According to DFT-r2SCAN, Cs2FBr (space group R-3m, No. 166) has a ΔE_f of -2.45 eV per atom. According to DFT (LDA), ordered Cs0.25Rb0.75NaSe0.5Te0.5 (space group I4mm, No. 107) has a directional harmonic mean hole mass ⟨1/m_h*⟩⁻¹ of 0.894 mₑ. According to DFT-HSE06, Al4TiGeO10 (space group Amm2, No. 38) (at the lattice parameters of Al4HfTiO10) has a calculated band-gap energy of 5.04 eV. According to optB86b-vdW, Au7Co (space group Fm-3m, No. 225) (remark: not the ground state) has a volume per atom of 16.9 A^3/atom. At the DD-RSH-CAM level, RbAuS (space group Cmcm) (on the lattice of CsAuS) shows a calculated band-gap energy of 3.79 eV. At the DFT-HSE06 level, SrSc2TiO6 (space group P-3m1, No. 164) (at the lattice parameters of SrSc2HfO6) shows a calculated min. direct gap of 3.387 eV. According to optPBE-vdW, TiAlCu2 (space group P4/nmm, No. 129) (at the lattice parameters of TiNiCu2) has a density of states N(E) averaged over approximately E_F ± 0.2 eV of 0.580 states/eV per atom. According to DFT-HSE06, ordered ZnS0.5Se0.5 (space group I-42d, No. 122) has a volume per atom of 21.5 A^3/atom.